Computed values

Q: What does DFT-r2SCAN give for the (100) surface of Bi2(SO4)3 [C2/c] (ending in O over O, from the bulk band edges)?
A: The ionization energy is 8.27 eV.